First-principles data

When NaLiNb2O6 in R3 is calculated with DFT (PBE), the orientationally averaged effective hole mass (harmonic average) is 2.957 m_e.
We ran MACE-MPA-0 (machine-learned potential) on cesium aluminum oxide (CsAlO2) in Fd-3m, #227 and found that its E_form is -2.65 eV atom⁻¹.